- Zr2FePd3 in R-3m: optB88-vdW electronic DOS in a window of about ±0.2 eV centered on the Fermi energy 1.132 states/eV per atom, spin polarization ratio near the Fermi energy -33.54 %, largest local magnetic moment (spin contribution) 2.547 μB
- rock-salt ZrN in Fm-3m: DFT-LDA electronic DOS in a window of about ±0.2 eV centered on the Fermi energy 0.324 states/eV per atom